Simulation summary

Calculations on the (01-12) facet of NiTiF6 (space group #148) with r²SCAN yield a surface formation energy of 0.43 J m⁻².
With r²SCAN, we obtain for the (001) facet of SrIr2GaSi (space group #129) a surface formation energy of 1.35 J m⁻².
With r²SCAN, we obtain for the (20-21) facet of Ti3GaC2 (space group #194) a surface formation energy of 2.23 J m⁻².
With r²SCAN, we obtain for the (130) facet of SrIr4B4 (space group #86) a surface formation energy of 1.54 J m⁻².
With r²SCAN, we obtain for the (001) facet of LiCo3Ga4 (space group #47) a surface formation energy of 1.10 J m⁻².
With r²SCAN, we obtain for the (010) facet of Lu2MgS4 (space group #62) a surface formation energy of 0.84 J m⁻².
With r2SCAN+rVV10, we obtain for the (010) surface of Hg2BeTe3 (space group Cc) a surface formation energy of 0.33 J m⁻².
With r²SCAN, we obtain for the (101) surface of NaErF4 (space group I41/amd) a surface formation energy of 0.57 J m⁻².
With r2SCAN+rVV10, we obtain for the (001) facet of TlIn5S7 (space group #11) (remark: may be polar) a surface formation energy of 0.54 J m⁻².
Calculations on the (010) facet of RbSnTe3 (space group #2) with r2SCAN+rVV10 yield a surface formation energy of 0.17 J m⁻².
Calculations on the (10-1) surface of La4AgTe3 (space group P2/c) with r2SCAN+rVV10 yield a surface formation energy of 0.65 J m⁻².
Calculations on the (100) facet of CsGaO2 (space group #227) with r²SCAN (remark: perhaps lowered by a distortion) yield a surface formation energy of 0.78 J m⁻².
With r2SCAN+rVV10, we obtain for the (103) surface of MgBeSn2As4 (space group I-4) (remark: may be polar) a surface formation energy of 0.90 J m⁻².
With r²SCAN, we obtain for the (110) facet of Na3Ga3Te2O12 (space group #230) a surface formation energy of 1.48 J m⁻².
With r2SCAN+rVV10, we obtain for the (102) surface of Y3Ni4Zn2 (space group Amm2) (no spin) a surface formation energy of 1.50 J m⁻².
Calculations on the (111) surface of Ba6Mg23 (space group Fm-3m) with r²SCAN yield a surface formation energy of 0.60 J m⁻².
Calculations on the (01-12) surface of Zn3InAlSe6 (space group R3) with r2SCAN+rVV10 yield a surface formation energy of 0.56 J m⁻².
Calculations on the (210) facet of TiW2Re (space group #216) with r²SCAN yield a surface formation energy of 3.65 J m⁻².
With r²SCAN, we obtain for the (110) facet of CaRuO4 (space group #2) a surface formation energy of 0.56 J m⁻².
With r²SCAN, we obtain for the (201) facet of Mg4SiS6 (space group #9) a surface formation energy of 0.54 J m⁻².
Calculations on the (061) facet of NaHgIn4 (space group #65) with r²SCAN (remark: perhaps lowered by a distortion) yield a surface formation energy of 0.40 J m⁻².
Calculations on the (001) surface of SbSe2 (space group C2/m) with r2SCAN+rVV10 yield a surface formation energy of 0.21 J m⁻².
Calculations on the (001) surface of AgIn3As2Te2 (space group P-4m2) with r²SCAN yield a surface formation energy of 0.21 J m⁻².
With r2SCAN+rVV10, we obtain for the (012) facet of SnS2 (space group #14) (remark: perhaps lowered by a distortion) a surface formation energy of 0.21 J m⁻².